DFT results

Q: What does DFT-r2SCAN give for the (100) facet of Ni8Nb (I4/mmm, No. 139) (slab thickness = 7.5 Å)?
A: The magnetic moment per atom is 0.4 μB per atom.